DFT results

With rev-vdW-DF2, we obtain for SiH3OC(CH3)(CHC(CH3)(O))/Ir(211) (remark: a lower, chelated state may have been missed; some starts fell apart, so it may be short-lived) a nearest surface Ir distance from adsorbate C of 2.10 Å, a nearest surface Ir distance from adsorbate O of 2.08 Å, a longest C-C bond length in the adsorbate of 1.51 Å, a d_max(C-O) within the adsorbate of 1.46 Å, an O-Si bond length of the adsorbed species of 1.71 Å and a d_max(Si-H) within the adsorbate of 1.49 Å.